At the r2SCAN level, a neutral Zn vacancy (14-fold site) in MgCu3Zn9 (P-1) (26-atom cell, from the pure elements) shows an E_f of 0.46 eV. According to PBEsol, a neutral Ir-on-Ti antisite in Ti2IrAl3 (P63/mmc) (36-atom cell, from the pure elements) has an E_f of -0.22 eV. At the GAM level, the ScV₄Ru₅(101) surface (P4/mmm, tetragonal) (film thickness 11.8 Å) shows an electron work function of 3.86 eV. At the MS2 level, TiMnCrO₆ (P312, trigonal) (remark: not the ground state) shows a net magnetic moment μ of 0.56 μB/atom. According to r²SCAN+SOC, Li substituting for Ga (14-fold site) in ScCoGa3 (Pm-3m) (1 in 18) has an energy of substitution of -0.34 eV. According to B1WC, a Cs_Rb center in Rb₂LiAlH₆ (Fm-3m, cubic) (site fraction 1/8) has a calculated widest DOS gap near the Fermi level E_F of 3.199 eV and a calculated E_LUMO − E_HOMO of 3.199 eV. According to HSE06, the Fe₄Co₃PtNi₂(110) surface (P4mm, tetragonal) (film thickness 4.0 Å) (remark: doubtful: it includes the strain energy of another functional's geometry) has a surface energy γ of 2.03 J m-2. According to HSE06, In₂AlGa₃N₆ (Pm, monoclinic) has a crystallographic density D_x of 6.118 g/cm3, a mean nearest-neighbour distance of 1.956 Å, a lattice constant a of 4.602 Å, a length of lattice vector b of 3.266 Å, a lattice constant c of 9.929 Å and a β (conventional cell) of 90.04 °. At the mBEEF level, A15 Nb₃Te shows a density of states within about 0.4 eV of the Fermi energy of 0.481 states/eV per atom. At the r2SCAN level, an Ir_Ru center in Mg₂RuH₄ (Cmcm, orthorhombic) (site fraction 1/8) shows a calculated widest DOS gap near the Fermi level E_F of 1.169 eV and a calculated E_LUMO − E_HOMO of 0.000 eV. At the r2SCAN level, the Mg₈Pt₂Ni(110) surface (C2/m, monoclinic) (film thickness 8.5 Å) shows a density of states within about 0.2 eV of the Fermi energy of 0.401 states/eV per atom. At the HSE06 level, Mn substituting for Mo in TiTaMoRh (F-43m) (1 in 8) shows a density of states within about 0.4 eV of the Fermi energy of 0.403 states/eV per atom. According to LDA, Br substituting for S (site 1 of 2) in Pb7S3Se4 (C2/m) (1 in 9) (remark: doubtful: it includes the strain energy of another functional's geometry) has an energy of substitution of -0.10 eV. According to LDA, a Ga_Ti center in Heusler TiCu₂Al (site fraction 1/8) (remark: doubtful: it includes the strain energy of another functional's geometry) has an energy of substitution of 1.16 eV. At the HISS level, the Ba₅AgZn₄(110) surface (P4/mmm, tetragonal) (film thickness 11.3 Å) (remark: doubtful: it includes the strain energy of another functional's geometry) shows a surface energy γ of 0.42 J m-2. According to MS1, the BaI₄(100) surface (P-1, triclinic) (film thickness 23.0 Å) has an E_vac − E_CBM of 4.29 eV. At the r2SCAN level, the Rh₂In₂Sn(100) surface (P4/mbm, tetragonal) (film thickness 7.1 Å) shows a calculated E_gap of 0.00 eV. According to PBEsol, MgMn₂Rh₃ (P4/mmm, tetragonal) has a calculated E_gap of 0.00 eV. At the AM05 level, TiNbMo2 (P4/mmm) shows a density of states within about 0.4 eV of the Fermi energy of 1.177 states/eV per atom. According to HSE06, the Ba₆CaMg(100) surface (I4/mmm, tetragonal) (film thickness 12.7 Å) has a calculated E_gap of 0.00 eV. At the vdW-DF3-opt1 level, SrPd₂Au₄ (I4/mmm, tetragonal) shows a density of states within about 0.4 eV of the Fermi energy of 0.377 states/eV per atom. According to r2SCAN, the Sc₂NiCu₆(001) surface (C2/m, monoclinic) (film thickness 11.2 Å) has a surface energy γ of 1.42 J m-2. According to MACE-MPA-0 (machine-learned potential), a Hf_La center in LaTa₂N₄ (Cmcm, orthorhombic) (site fraction 1/6) has an energy of substitution of 0.59 eV. According to PET-MAD-S 1.6+D3(BJ) (machine-learned potential), CsKS (P4/nmm, tetragonal) has an isotropic shear modulus μ (Hill approximation) of 8.55 GPa, a polycrystalline Young's modulus (Hill) of 22.22 GPa, an elastic stiffness constant C11 of 32.24 GPa, an elastic stiffness constant C12 of 6.67 GPa, an elastic stiffness constant C13 of 14.63 GPa and an elastic stiffness constant C33 of 31.52 GPa. According to HSE06, the ordered CdSe₀.₂Te₀.₈(100) surface (Imm2, orthorhombic) (film thickness 9.1 Å) has a surface energy γ of 0.24 J m-2. According to HSE06, ordered Mg₀.₅Cd₀.₅Se₀.₂₅Te₀.₇₅ (Pm, monoclinic) has a direction-averaged hole mass m_h (harmonic mean) of 0.435 m₀. According to mBEEF, the Nb₄Au(100) surface (C2/m, monoclinic) (film thickness 20.2 Å) has an electron work function of 3.48 eV. At the LDA level, a bismuth-for-iridium substitution (site 2 of 2) in FeIr3 (#123) (1/24 substitution) (remark: doubtful) shows a net spin magnetisation per cell of 0.497 Bohr magnetons. According to PBEsol, Cu3SbTe4 (I-42m) has a crystallographic density D_x of 6.275 g/cm3, a mean nearest-neighbour distance of 2.573 Å, a lattice constant a of 6.031 Å, a lattice constant c of 11.97 Å and an average distance from Te to its 4 nearest neighbors of 2.613 Å. According to HSE03, a (110) surface slab of K₂NaZnF₆ (ca. 9 Å thick, outermost fluorine exchanged for chlorine) has a density of states within about 0.2 eV of the Fermi energy of 0.102 states/eV per atom. According to r2SCAN, a (110) surface slab of Pt₂Ag₃ (thickness ≈ 9 Å, indexed as {210} in the underlying cubic cell) has an electron work function of 4.68 eV. According to PET-OMAD-S (machine-learned potential), a P_Te center in ZrInTe (P4/nmm, tetragonal) (site fraction 1/8) has an energy of substitution of 0.42 eV.